vdW-DF-cx gives ZnPtO3 [R3c, no. 161] a volume per atom of 11 Å3/atom.
r²SCAN+rVV10 predicts that irarsite (IrAsS) [P213, no. 198] has a volume per atom of 16 Å3/atom.
r2SCAN gives BaCuGe [P63/mmc, no. 194] a volume per atom of 26 Å3/atom.
HSEsol predicts that Cs3SbS3 [R3c] has a volume per atom of 38 Å3/atom.
HSEsol predicts that Sr3Bi2Si3O12 [P-3, no. 147] has a volume per atom of 15 Å3/atom.
r2SCAN gives Gd3Rh2In4 [P-62m, no. 189] a volume per atom of 23 Å3/atom.
r²SCAN+rVV10 predicts that RbMn2ScTe4 [Fmm2] has a volume per atom of 45 Å3/atom.
r2SCAN gives MgCu [Pm-3m] a volume per atom of 15 Å3/atom.
r2SCAN predicts that RaIn2Po4 [P4/nbm] has a volume per atom of 43 Å3/atom.
r2SCAN gives NpPS [P21/m, no. 11] a volume per atom of 21 Å3/atom.
r2SCAN gives Zr2Cu6P5 [R-3m, no. 166] a volume per atom of 15 Å3/atom.
r²SCAN+rVV10 predicts that Na2Co2S2Cl [I4/mmm, no. 139] has a volume per atom of 18 Å3/atom.
r2SCAN gives NiPdSi [P-62m, no. 189] a volume per atom of 12 Å3/atom.
HSE06 predicts that Ra2BiTaO6 [Fm-3m, no. 225] has a volume per atom of 16 Å3/atom.
r²SCAN+rVV10 gives Na2CdCl4 [I-42d, no. 122] a volume per atom of 24 Å3/atom.
r²SCAN+U predicts that WOCl2 [P42/mnm, no. 136] has a volume per atom of 22 Å3/atom.